First-principles data

Formula, Theory, Formation energy [eV per atom], measured
yttrium orthoaluminate perovskite, r2SCAN, -3.65, "formation enthalpy = -1813.4 kJ/mol (perovskite, 298 K)"